Simulation summary

Within r2SCAN+rVV10, KAg2NbSe4 (Ama2) is found to have a calculated density of 4.75 g/cm^3, an E_hull (compound itself excluded from the hull) of 21 meV/atom and an E_coh of 3.84 eV per atom.
Within DFT (r2SCAN), orthorhombic BaAg₃Ga₂ (Cmcm, No. 63) is found to have a calculated density of 7.46 g/cm^3, an E_hull (compound itself excluded from the hull) of 26 meV/atom, an E_coh of 2.99 eV per atom and an electronic density of states at the Fermi level N(EF) of 0.46 per eV per atom.
Within DFT (r2SCAN), hexagonal Th₅Pb₃Ge (P6₃/mcm, No. 193) is found to have an incompressibility of 79 GPa.
Experimentally, MnNiRhSn (L2_1 Heusler, Fm-3m) has a saturation moment per atom of 1.01 μB. cubic MnNiRhSn (F4̄3m, No. 216) was studied in DFT (r2SCAN), where its magnetic moment equals 1.25 μ_B/atom.
Within DFT (r2SCAN), cubic Mn₃CoSi(210) surface (P2₁3, No. 198) is found to have a γ_surf of 2.08 J m⁻².
Within r2SCAN0, rhombohedral LaZn₈Ti₇F₄₈ (R3̄, No. 148) (remark: the magnetic order is undecided) is found to have a maximum local magnetic moment of 0.11 Bohr magnetons and a magnetization of 0.01 T.
Within DFT (r2SCAN), the neutral O vacancy in tetragonal BaTb₂PdO₅ (P4/mbm, No. 127) (remark: 4f moments left out) is found to have a change in net spin moment caused by a single vacancy of 0.00 Bohr magnetons.
Within DFT (r2SCAN), rhombohedral Zr₁₂Al₁₂C₄S (R3m, No. 160) (without spin polarization) is found to have a ΔHf of -0.70 eV per atom.